Simulation summary

[r2SCAN+rVV10] (101) surface of α-cristobalite SiO₂ with 4.9 Q³ silanols per nm², reaction O-WF4(OH)* + H2O → O-WF3(OH)2* + HF (co-reactant's ligand exchange; following O-H* + WF6 → O-WF5* + HF and then O-WF5* + H2O → O-WF4(OH)* + HF; the grafted W is bonded to one O of the surface), periodic cell with a 1.63 nm² cross section (remark: not checked against measurements): energy change on reactant adsorption (adsorbed minus separated) = -0.86 eV, reaction energy from separated reactants to separated products = 0.31 eV, final-state energy with the by-product desorbed, referenced to the isolated reactants (best site found) = 0.24 eV, reaction energy from isolated reactants to adsorbed products (before desorption) = -0.27 eV, volatile by-product desorption energy = 0.59 eV